crystal & space group & case & method & remark & result \\
\hline
In2Al2As3Sb & Amm2 & - & GGA-PBEsol & - & G_H 29.42 GPa; modulus of elasticity (Hill average) 75.59 GPa; highest zone-center phonon frequency of the computed cell 341.9 1/cm; Poisson's ratio (Voigt–Reuss–Hill average) 0.285; Vickers hardness (empirical model) 4.442 GPa; isotropic aggregate V_P 4.488 km/s \\
VSnS₃Se & P2₁/m & 2D slab, 2 layers & r²SCAN & - & DOS within ~0.2 eV of E_F 0.434 states/eV per atom; degree of spin polarisation around E_F 62.34 %; largest atomic spin magnetic moment 1.232 μB \\
SnPtS₂Se₂ & P3m1 & substitutional Bi on the Se site (Bi_Se) (site 1 of 2), 1 in 8 & RPBE & doubtful: it includes the strain energy of another functional's geometry & substitution energy E_sub 1.13 eV \\
ordered Mg₀.₅Zn₀.₅Se(101̄0) surface & P6₃mc & 10.6 Å film & HSE & - & E_vac − E_CBM 4.18 eV \\